Compound	System	Method	Harmonic wavenumber [cm-1]
4H-CSi	interstitial N atom, 4H polytype, charge -1, C1 symmetry, local vibrational mode: the highest of 2, an asymmetric C-N-Si stretch	PBEsol at r2SCAN's lattice	1309